| compound | case | theory | remark | result |
|---|---|---|---|---|
| Mg3Al gate on a-Al2O3 | - | r2SCAN with HSE06 band edges | a learned potential made the glass; doubtful | hole barrier height 5.014 eV |
| Pt2Ge3(001)/LaCuO2(01-12) | - | r2SCAN+rVV10 | - | shortest interatomic distance across the interface 1.89 Å; interface dipole 1.60 eV |
| Ag2BaSnS4(001)/PbSe(100) junction | - | r2SCAN+rVV10 with HSE06 band edges | - | valence band step from PbSe to Ag2BaSnS4 -0.45 eV |
| a-SiO2/largely crystalline HfO2 with a mixed AlO_x–SrO_x layer (75% Al, 25% Sr) | - | r2SCAN with HSE06's opening | a learned potential made the glass | calculated slab band gap 4.908 eV |
| PdCoO2(01-12)/cubic BN(110) | - | r2SCAN+rVV10 | this method failed a lab check: work of separation | work per unit area to separate the interface into two free surfaces 0.98 J m-2 |
| FeB4 on SiGe(100) | - | r2SCAN with HSE06 band edges | this method failed its lab check | electron barrier height 0.68 eV; hole barrier height 0.35 eV |
| W3Cu gate on a-ZrO2 | - | r2SCAN with HSE06 band edges | a learned potential made the glass; doubtful | hole barrier height 3.816 eV |
| crystalline Mo3VN4 on amorphous ZrO2 with 7 O/nm² between them | - | r2SCAN with HSE06 band edges | a learned potential made the glass; doubtful | hole barrier height 3.70 eV |
| CuAl2 on CdS(0001) | - | r2SCAN with HSE06 band edges | this method failed its lab check | electron barrier height -0.20 eV; hole barrier height 2.36 eV |
| LaSn3(111)/PtSi(011) | - | r2SCAN+rVV10 | - | work per unit area to separate the interface into two free surfaces 1.79 J m-2; shortest interatomic distance across the interface 2.60 Å; ΔΦ (LaSn3 relative to PtSi) -1.30 eV |
| SrF2(111)/Ir(111) | - | r2SCAN+rVV10 | an idealized interface; this method failed its lab check | high-frequency (clamped-ion) inverse interface capacitance 1.3 m²/F; interface contribution to EOT (frozen ions) 0.4 Å |
| Ru3Co gate on a-ZrO2 | - | DFT-r2SCAN | a learned potential made the glass; this method failed a lab check: effective work function on HfO₂ | effective work function of the metal on the dielectric 4.478 eV |
| CdSSe (Se fraction 0.1875)/MgSe heterojunction on a (001) InP substrate | - | HSE06 + SOC | - | conduction band step from CdS0.8125Se0.1875 to MgSe 1.234 eV; valence band step from MgSe to CdS0.8125Se0.1875 0.384 eV; calculated E_g(CdS0.8125Se0.1875) 1.905 eV; calculated E_g(MgSe) 3.524 eV |
| SrGe on SiGe(110) | - | r2SCAN with HSE06 band edges | - | electron barrier height 0.53 eV; hole barrier height 0.50 eV |
| substitutional Al impurity (Ge or Si site) at the SiO2/Si0.75Ge0.25(001) interface | sheet concentration of 1.66×10¹⁴ atoms/cm² | DFT-r2SCAN | energies inside the insulator are largely the cost of charging the slab; an idealized interface; this method failed its lab check | energy for Ge-site substitution in the Si0.75Ge0.25 interior with respect to the main interfacial site 0.94 eV; energy for Si-site substitution in the Si0.75Ge0.25 interior with respect to the main interfacial site 0.92 eV; relative energy (Si-site substitution in the 6th Si0.75Ge0.25 atomic layer vs. main interfacial site) 0.87 eV; ΔE vs. main interface site (Si site, 3rd atomic layer of Si0.75Ge0.25) 0.84 eV; energy on the Si site in the first atomic layer of Si0.75Ge0.25 relative to the main interface site 0.00 eV; energy for Si-site substitution in the SiO2 interior with respect to the main interfacial site 1.84 eV |
| substitutional Se impurity (As or P site) at the In0.5Ga0.5As/InP(001) interface | sheet concentration of 1.43×10¹⁴ atoms/cm² | DFT-HSE06 | - | energy for P-site substitution in the InP interior with respect to the main interfacial site 0.06 eV; substitutional impurity energy on the phosphorus site in the second atomic plane of InP, referenced to the principal interface site 0.00 eV; energy on the As site in the first atomic layer of In0.5Ga0.5As relative to the main interface site 0.03 eV; energy for As-site substitution in the In0.5Ga0.5As interior with respect to the main interfacial site 0.00 eV |